Computed values

[Stillinger-Weber (force field)] HgZnSeTe (R3m), -2% biaxial strain in the (10-10) plane: E(ε) − E(0) = 6.143 meV atom⁻¹, mean in-plane normal stress in the tension-positive convention = -1.775 GPa